[RPBE//rev-vdW-DF2] reaction C6H6* → cyclo[CCHCHCHCHCH]* + H* on Si-terminated C54-TiSi2(111) precovered with 18.4 Si per nm², 1.36 nm² cell (remark: the surface itself rearranges; the layer rearranges into a lower form than its reference; an adsorbed state may be short-lived; the layer is metastable; only an estimate, as no saddle converged): reverse activation barrier from the separately adsorbed products = 1.64 eV
[r²SCAN+rVV10//rev-vdW-DF2] the reaction CCHC* → CHC* + C* on Rh(111) precovered with 13.9 O per nm², 1.01 nm² cell (remark: the same calculation in rev-vdW-DF2 missed its lab check on clean surfaces' barriers; an adsorbed atom has sunk below the surface; the saddle has no imaginary mode on a rigid slab; the surface itself rearranges; the layer rearranges into a higher form than its reference, and a lower one may exist; the barrier may be too low, as DFT didn't follow the whole path; the slab's lower magnetic state isn't used): reverse activation barrier from the separately adsorbed products = 2.69 eV